Calculated properties

| formula | symmetry | case | functional | remark | result |
|---|---|---|---|---|---|
| zinc indium nitride (ZnIn3N4) | P-43m | - | r2SCAN+rVV10 | - | formation energy 0.05 eV per atom |
| ScMgNiGa2Al10 | P4mm | spin-orbit: if heavy | DFT (r2SCAN) | - | phonon-limited resistivity at 300 K along the best direction in r2SCAN, with any correction for spin-orbit coupling 7.15 μΩ cm; ratio of the highest to the lowest resistivity by direction in r2SCAN, with any correction for spin-orbit coupling 4.47; phonon-limited resistivity at 77 K by Ziman's formula in r2SCAN, with any correction for spin-orbit coupling 1.12 μΩ cm; rise of the phonon-limited resistivity with temperature at 300 K in r2SCAN, with any correction for spin-orbit coupling 0.386 % per K; Drude lifetime of the electrons at 300 K in r2SCAN, with any correction for spin-orbit coupling 14.2 fs; plasma energy in r2SCAN, with any correction for spin-orbit coupling 5.97 eV |
| Sr3HgHf2Zr2O12 | R-3 | - | DFT (r2SCAN) | - | shear modulus 85 GPa; Young's modulus 219 GPa |
| zirconium osmium platinum antimonide (Zr2OsPtSb2) | P-4m2 | - | DFT-PBEsol | - | bulk modulus 157 GPa |
| magnesium arsenide (MgAs2) | I4122 | (100) face | r2SCAN+rVV10 | - | surface energy 0.81 J/m² |
| Ra5ThAu2Hg2 intermetallic | P4/mmm | - | DFT-PBEsol | - | shear modulus 11 GPa; Young's modulus 29 GPa |
| NaAl4W3Re4O27 | Pc | - | r2SCAN, for the best-conducting or the mean polarisation | - | energy of the lowest plasmon for the best-conducting or the mean polarisation 1.93 eV |
| copper silicide (Cu5Si3) | Pbam | - | DFT (r2SCAN) | - | spin polarisation of the current, negative for the minority spin 0.00 %; lowest plasma frequency of any direction 4.86 eV; highest plasma frequency of any direction 7.24 eV; resistivity times mean free path 11.0 10⁻¹⁶ Ω m²; resistivity times mean free path, along the best axis 8.5 10⁻¹⁶ Ω m²; resistivity times mean free path, along the worst axis 18.6 10⁻¹⁶ Ω m² |
| ZnHfN2 | Pmc21 | - | DFT-PBEsol | - | formation energy -0.99 eV per atom |
| ScAu2Sn intermetallic | Fm-3m | (211) face | DFT (r2SCAN) | - | work function 4.12 eV |
| AlGeO3 | P21/c | - | G₀W₀@r2SCAN (with r2SCAN's spin-orbit coupling added) | - | calculated least direct gap by G0W0 with spin-orbit coupling 7.36 eV; calculated excess of the least direct gap over the band gap by G0W0 with spin-orbit coupling 0.00 eV |
| zirconium tungsten germanide (Zr4WGe3) | P-31m | (2-1-12) face | DFT (r2SCAN) | - | surface energy 1.96 J/m² |
| calcium rhenium carbide (Ca2ReC2) | Pnma | (112) face | DFT-PBEsol | - | work function 3.05 eV |
| Cr3BeSiB4 | Imm2 | (001) face | DFT (r2SCAN) | - | surface energy 2.30 J/m² |
| Cs2MgH2F2 | I4/mmm | - | hybrid DFT (HSE06) | - | calculated least direct gap 4.82 eV; density 4.08 g/cm³; energy above competing phases 31 meV/atom |
| RbCrVO3F3 | P3 | - | hybrid DFT (HSE06) | without scattering by spins | lattice thermal conductivity along a at 300 K by the Boltzmann equation in HSE06 3.46 W/(m K); lattice thermal conductivity along b at 300 K by the Boltzmann equation in HSE06 3.46 W/(m K); lattice thermal conductivity along c at 300 K by the Boltzmann equation in HSE06 1.05 W/(m K); mean lattice thermal conductivity with one isotope of each element at 300 K by the Boltzmann equation in HSE06 2.66 W/(m K); lattice thermal conductivity in its best direction at 300 K by the Boltzmann equation in HSE06 3.46 W/(m K) |